r2SCAN gives a Ge-on-As substitution in As1 Cu3 Pd4 (I4/mmm) (1/4 substitution) a mean density of states in a window of roughly ±0.4 eV centred on EF of 0.375 states/eV per atom.
PBEsol predicts that a neutral Ta-on-Zr antisite (site 3 of 3) in C5 Ta1 W1 Zr3 (Cm) (30 atoms per supercell, pure elements as reference) has a formation energy E_f of 0.38 eV.
BEEF-vdW gives the (110) surface of Cu1 Pd4 (I4/mmm) (thickness t = 3.9 Å) (remark: doubtful: it includes the strain energy of another functional's geometry) a surface energy σ of 1.47 J/m2.
r2SCAN predicts that the (001) surface of Br2 Cs1 In1 (C2/c) (thickness t = 6.7 Å) has an ionization potential (IP) of 4.51 eV.
r2SCAN gives a Sc-on-Co substitution in β-CoGa (1/16 substitution) (remark: doubtful) a mean density of states in a window of roughly ±0.4 eV centred on EF of 0.375 states/eV per atom, a spin polarization P close to the Fermi level of 15.03 %, a net spin magnetisation per cell of 6.195 μB and a largest local spin magnetic moment μ_spin of 1.173 μB.
HSE06 predicts that Sc2 Si1 Te5 Y3 (C2/m) (remark: doubtful: it includes the strain energy of another functional's geometry) has a Sc₅SiTe₅–Y₅SiTe₅ mixing energy (C2/m endmembers as reference) of 12.26 meV per atom.
r2SCAN predicts that ordered Y₂NiAl₀.₅Ga₀.₅ (P4/mmm) has a unit cell dimension a of 3.449 Å, a unit-cell parameter c of 7.124 Å, a theoretical density of 5.582 g/cc, an average nearest-neighbor distance of 2.979 Å, an average distance from Ga to its 14 nearest neighbors of 3.271 Å and an average distance from Al to its 14 nearest neighbors of 3.271 Å.
LDA predicts that As substituting for S (site 2 of 2) in Sc3InS6 (R3) (4.17% As) has a calculated energy gap between occupied and unoccupied states of 0.269 eV.
PBEsol predicts that a Mn-on-Fe substitution in Fe1 Ga5 (I4/mcm) (1/8 substitution) has a mean density of states in a window of roughly ±0.4 eV centred on EF of 0.573 states/eV per atom, a spin polarization P close to the Fermi level of -24.70 %, a net spin magnetisation per cell of 7.08 μB and a largest local spin magnetic moment μ_spin of 1.805 μB.
r2SCAN gives ordered Zr₁.₂₅Ti₀.₇₅CdAu (Pm) an enthalpy of formation of -0.29 eV atom⁻¹.
r2SCAN predicts that the (100) surface of ordered Ga₀.₂Al₀.₈As₀.₄Sb₀.₆ (I4̄m2) (thickness t = 4.2 Å) has a surface energy σ of 0.55 J/m2.
r2SCAN predicts that In1 La1 Ni2 (Pmma) has a unit cell dimension a of 5.269 Å, a unit cell dimension b of 4.104 Å and a unit-cell parameter c of 7.162 Å.